Calculated properties

Calculations on an ordered monolayer of the thiol C6H6S (R-SH → RS* + H*, R = phenyl, H* on a surface anion) on adsorbate-free monoclinic HfO2(-111) surface (molecules packed at 4.58 per nm², 2 to a cell) with BEEF-vdW on rev-vdW-DF2 geometries (remark: not checked against measurements; protons moved, so the layer isn't quite the equation's product) yield an average reaction energy per adsorbate (uncoated surface and gas as reference, negative = favourable) of -0.80 eV.

Calculations on a Si atom (bonded to 1 O at 1.67 Å and 3 Si at 2.35 to 2.37 Å; 4.4 Å from the defect's centre; 0.6 Å into the Si from the interface) at interstitial H (charge -1; 4.5 Å into the Si from the interface) in a stack of SiO2-covered Si(110) with r²SCAN ΔSCF on HSE06 geometries (remark: atoms' shifts narrowly missed their lab check; one small model of the interface; the frozen core made Si's shifts 12% too large in test molecules) yield a ΔEB(Si 2p) relative to the same atom in the defect-free system of -0.36 eV.

With PBE0-D3(BJ)//ωB97X-D3(BJ), we obtain for the product adduct in the gas-phase ligand-exchange reaction of VCl4 with Al(CH3)3 to give V(CH3)Cl3 and Al(CH3)2Cl (spin multiplicity 2) (remark: not checked against measurements) a ΔH(298 K) relative to separated reactants of -113.9 kJ mol⁻¹.

Calculations on calcium- and zirconium-codoped wurtzite AlN, with 8.33% and 8.33% of cation sites occupied, respectively ((0001)-oriented film at +3% biaxial strain, single Al40Ca4Zr4N48 special quasirandom structure, monodomain) with r2SCAN (remark: not checked against measurements) yield a C11 of 288 GPa, a C12 of 105 GPa, a C13 of 108 GPa, a C33 of 222 GPa and a C44 of 113 GPa.

With PBE0-D3(BJ)//ωB97X-D3(BJ), we obtain for the gas-phase dissociative electron attachment e⁻ + SiH3(CH2tBu) → SiH3 + CH2tBu⁻ (remark: not checked against measurements) a 0 K thermochemical threshold energy of 3.51 eV.

Calculations on polar orthorhombic (Pca21) Hf0.5Zr0.5O2 with La on 6.25% of the cation sites and compensating vacancies on 1.56% of the O sites (clamped to the polar phase's (111) plane at +3% biaxial strain, in its own lowest orientation, one quasi-random Hf15Zr15La2O63 cell) with LDA (remark: not checked against measurements) yield a total energy difference with respect to the Pca2_1 ferroelectric film of 0.0 meV per formula unit.

Calculations on aluminum and tantalum co-doped ZrO2, monoclinic P21/c polymorph, 12.5% and 12.5% of cation sites respectively (zero pressure, one Zr24Al4Ta4O64 SQS) with r²SCAN+rVV10 yield a Q_Bader(Al), mean of 2.60 e, a Q_Bader(Zr), mean of 2.68 e, a Q_Bader(Ta), mean of 3.03 e and a Q_Bader(O), mean of -1.36 e.

With transition-state theory on RPBE//r²SCAN+rVV10, we obtain for the reaction SiCl2(g) + H* → SiHCl2* (insertion in a surface bond) at a surface Si atom on Si(001)-2x1:H containing one Ge atom in the subsurface position right below the reaction site (2.36 nm² supercell) (remark: not checked against measurements) a log10 of the reaction rate per free site in s⁻¹ from the gas at 1 Torr and 400 °C of -4.6, a log10 of the reaction rate per free site in s⁻¹ from the gas at 1 Torr and 600 °C of -3.2, a log10 of the reaction rate per free site in s⁻¹ from the gas at 1 Torr and 800 °C of -2.2 and a log10 of the reaction rate per free site in s⁻¹ from the gas at 1 Torr and 1000 °C of -1.6.

With HSE06 on r²SCAN+rVV10 geometries, we obtain for P21/c Hf0.25Zr0.75O2 with 6.25% of the cations replaced by Ge (zero pressure, one Zr23Hf7Ge2O64 SQS) (remark: not checked against measurements) a calculated band gap (counting any defect levels) of 5.2 eV.

Calculations on CH3O* → CH3* + O* on Cu(111) with optB88-vdW//rev-vdW-DF2 (remark: the same calculation in rev-vdW-DF2 missed its lab check) yield an intrinsic activation energy of the surface step, from the adsorbed reactant of 1.79 eV.

With ωB97M-V//ωB97X-D3(BJ), we obtain for IF6⁺ → F⁺ + IF5 in the gas phase (remark: not checked against measurements; unsure, as CCSD(T) disagrees) a dissociation energy D_0 of 8.01 eV.

With r²SCAN+rVV10 with HSE06 band edges, we obtain for a manganese substitutional on molybdenum in 2H-molybdenum disulphide (space group P63/mmc) (remark: less sure for a partly filled d or f shell; a charge may not be stable; this method missed its lab check) a trap level Et − Ev (-1/-2) of 1.40 eV and a trap depth Ec − Et (-1/-2) of 0.08 eV.

With optB88-vdW//rev-vdW-DF2, we obtain for the HI dissociation step (HI* → H* + I*) on IrSi(011) with Si termination in the b < a < c setting (remark: the same calculation in rev-vdW-DF2 missed its lab check; the saddle is mainly another motion than the bond's breaking) an intrinsic activation energy of the surface step, from the adsorbed reactant of 0.09 eV and an energy of the activated complex relative to the reactant in the gas phase of -0.35 eV.

Calculations on gaseous RuO2Cl2⁻ (anion of: dichlorodioxoruthenium) with ωB97M-V//ωB97X-D3(BJ) yield a ground-state multiplicity of 2.

Calculations on F-atom loss on electron ionization of gaseous SnF3Cl (products: SnF2Cl⁺ + F + 2 e⁻) with PBE0-D3(BJ)//ωB97X-D3(BJ) (remark: not checked against measurements) yield a 0 K thermochemical threshold energy of 13.95 eV.

With harmonic transition-state theory on rev-vdW-DF2, we obtain for the reaction Mo((CH3)3CN)2(C2H4)Cl* → Mo((CH3)3CN)2Cl* + C2H4* on Mo(110) (remark: this method missed its lab check on barriers) a log₁₀ of the forward rate constant kf (s⁻¹) at 200 °C of 11.1, a log₁₀ of the forward rate constant kf (s⁻¹) at 300 °C of 11.5, a log₁₀ of the forward rate constant kf (s⁻¹) at 400 °C of 11.8 and a log10(k_rev/s⁻¹) at 300 °C, per site at unit coverages of 8.3.